Computed values

HSE06 ΔSCF on r²SCAN geometries run on amorphous oxide with a metal composition of In:Ga:Zn = 2:2:1, Ga atom (neighbours O at 1.79, 1.82, 1.83 and 1.92 Å; nearest metal Zn at 2.89 Å), sample 2, generated by quenching, no defect introduced (remark: not checked against measurements; a learned potential made the glass) finished: ΔEB(Ga 2p) with respect to the pristine-film Ga average = -0.11 eV
HSE06 ΔSCF on r²SCAN geometries run on amorphous In-Ga-Zn oxide (In:Ga:Zn = 1:3:2), Ga atom (neighbours O at 1.79, 1.81, 1.87 and 2.11 Å; nearest metal Ga at 3.13 Å; 3.92 Å from the defect) at an O vacancy (charge +2; the missing O was bonded to 3 Ga; nearest metals Ga at 1.9 Å, Ga at 1.9 Å, Ga at 2.4 Å, Zn at 2.7 Å and Zn at 3.1 Å) (remark: not checked against measurements; a learned potential made the glass; without the cell's charged background, about 0.2 eV higher per unit of positive charge) finished: ΔEB(Ga 2p) with respect to the pristine-film Ga average = 0.76 eV
r²SCAN ΔSCF run on amorphous oxide with a metal composition of In:Ga:Zn = 2:1:3, Ga atom (with a share of the trapped electrons; neighbours O at 1.86, 1.90 and 1.98 Å; nearest metal In at 2.62 Å; 3.84 Å from the defect) at interstitial H (charge -1; as a hydroxyl; nearest metals Zn at 2.4 Å, Zn at 2.5 Å, In at 2.6 Å, In at 2.6 Å and In at 2.7 Å) (remark: not checked against measurements; a learned potential made the glass; metals trap two of the electrons, and in HSE06 such forms are almost never as stable as charge +1; includes a lasting rearrangement of the glass; without the cell's charged background, about 0.2 eV higher per unit of positive charge) finished: ΔEB(Ga 2p) with respect to the pristine-film Ga average = -0.24 eV
r²SCAN ΔSCF on HSE06 geometries run on a-HfO2-coated a-InGaZn4O7, Ga atom (bonded to 4 O at 1.83 to 1.89 Å; 0.5 Å into the amorphous InGaZn4O7 from the interface) in a stack (remark: atoms' shifts narrowly missed their lab check; one small model of the interface) finished: ΔEB(Ga 2p) referenced to the average line position inside the a-InGaZn4O7 layer = -0.20 eV